Calculated properties

BaScSi in P4/nmm, tetragonal
functional: r2SCAN
volume: 29.2 Å³/atom

Li3CuCl4 in R3m, rhombohedral, neutral vacant chlorine site (Va_Cl) (site 3 of 4), 32-atom cell
functional: DD-RSH-CAM
calculated gap between filled and empty levels: 2.390 eV
net spin moment of the cell: 1 μB
largest spin moment on one atom: 0.039 μB

ThSi2-type yttrium disilicide in I41/amd, tetragonal, substitutional titanium on the yttrium site (Ti_Y), 1 in 10
functional: PBEsol
density of states within about 0.4 eV of the Fermi level: 0.444 states/eV per atom

Sc3Pd2In3 in P-62m, hexagonal, substitutional lead on the indium site (Pb_In), 1 in 9
functional: r2SCAN
density of states within about 0.4 eV of the Fermi level: 0.535 states/eV per atom

nickel dioxide, substitutional fluorine on the oxygen site (F_O) in a sheet, 1 in 24
functional: HSE06
remark: doubtful: it includes the strain energy of another functional's geometry
substitution energy: -1.14 eV

WPt6Ni in P4/mmm
functional: r2SCAN
remark: doubtful
net magnetic moment: 0.17 μB/atom

CrTi3C3N in Cm, neutral N vacancy, 32-atom cell
functional: PBEsol
mean outward shift of the defect site's first shell of neighbours: 0.086 Å
largest shift of a host atom: 0.204 Å

Ba2AuP in Fm-3m, cubic
functional: PBEsol
bulk modulus: 44 GPa